mBEEF predicts that CsKCdPbO4 in P2/m, #10 has a volume of 17.5 A^3/atom.
DFT-HSE06 gives the (001) surface plane of CsPO2H2 in Pnma, #62 (11.9 Å film) a film thickness measured between the outermost atomic centers of 11.55 Å and a shortest interatomic contact of 1.420 Å.
SevenNet-l3i5 (machine-learned potential) gives ordered Mg0.5Zn0.5FePd6 in I4/mmm, #139 a volume of 15.0 A^3/atom.
DFT-PBEsol predicts that the Ga_Mg defect in Mg2In3MnS8 in R-3m, #166 (1 in 4) has a density of states within about 0.4 eV of the Fermi energy of 0.145 states/eV per atom, a spin polarisation near the Fermi level of 77.38 %, a cell spin magnetic moment of 8.999 μ_B and a largest local magnetic moment (spin contribution) of 4.125 μ_B.
DFT-r2SCAN predicts that the (10-11) surface plane of Ag5Al2 in R-3m, #166 (7.5 Å film) has a nearest-neighbor distance averaged over all atoms of 2.709 Å and a shortest interatomic contact of 2.624 Å.
HSE12s gives the La_Sr defect in SrYZn2Ga2 in C2/m, #12 (1 in 4) a density of states within about 0.4 eV of the Fermi energy of 0.357 states/eV per atom.
HSEsol predicts that the Ag_Mg defect in MgLaCuZn in F-43m, #216 (1 in 8) has a density of states within about 0.4 eV of the Fermi energy of 0.450 states/eV per atom.
DFT-r2SCAN predicts that La3Au3AlGa5 in Cm, #8 has a mass density of 8.592 g/cm³, a nearest-neighbor distance averaged over all atoms of 2.738 Å, a unit-cell parameter a of 7.522 Å, a lattice parameter b of 13.05 Å, a unit-cell edge length c of 6.000 Å and a β angle of the conventional unit cell of 114.8 deg.